Simulation summary

Calculations on KNaSn2I6 (R3) with r2SCAN+rVV10 yield a number of 3p electrons per potassium atom in filled states of 6.0, a band center ε_3p − E_VBM of occupied K states of -14.02 eV, a number of 5s electrons per tin atom in filled states of 1.9, a band center ε_5s − E_VBM of occupied Sn states of -6.09 eV, a number of 5p electrons per tin atom in filled states of 1.7 and a number of 5p electrons per iodine atom in filled states of 5.4. With r2SCAN, we obtain for MgCa5S6 (C2/m, monoclinic) an energy above the convex hull of 24 meV/atom, a cohesive energy of 4.79 eV atom⁻¹ and a crystal density of 2.60 g/cm3. Calculations on MgSiAsP (Cc, monoclinic) with r2SCAN yield an avg. Bader vol. (Mg) of 7.0 Å³, an avg. Bader vol. (Si) of 10.9 Å³, an avg. Bader vol. (As) of 35.8 Å³ and an avg. Bader vol. (P) of 34.6 Å³. With r2SCAN+rVV10, we obtain for MnSb4SeS6 (C2/m, monoclinic) a band center ε_4p − E_VBM of occupied Se states of -2.55 eV, a number of 3p electrons per sulfur atom in filled states of 4.7 and a band center ε_3p − E_VBM of occupied S states of -3.33 eV. With r2SCAN shifted to the HSE06 gap, we obtain for NaNpWO8S (C2, monoclinic) a principal refractive index at 589 nm (axis inclined 8° to c) of 1.91, a principal refractive index at 589 nm (axis close to the bc-plane normal) of 1.92 and a refractive index for 589 nm light polarised parallel to the b-axis of 2.00. Calculations on ZrEr2Rb2S6 (C2/m, monoclinic) with r2SCAN+rVV10 yield a valence-band separation E_v1 − E_v2 of 0.00 eV. With r2SCAN+rVV10, we obtain for C7H9N3O (P21/c) a number of 2p electrons per nitrogen atom in filled states of 3.8 and a band center ε_2p − E_VBM of occupied N states of -5.86 eV. With r2SCAN, we obtain for TiNbNi (Fddd) a Ti-site V_zz of -2.01 ×10²¹ V/m², a η_Q(Ti) of 0.86, a Ti quadrupolar coupling magnitude of 12.0 MHz, a highest pure quadrupole resonance frequency of titanium of 2.37 MHz, a Nb-site V_zz of -11.6 ×10²¹ V/m² and a η_Q(Nb) of 0.67.